rVV10 predicts that an atomically thin sheet of TiS2 (titanium disulphide) [C2/m] (1 layer) has an E_vac − E_VBM of 5.95 eV.
DFT (LDA) predicts that an atomically thin sheet of CdCl2-type cadmium dibromide [R-3m] (2 layers) has an E_vac − E_VBM of 7.37 eV.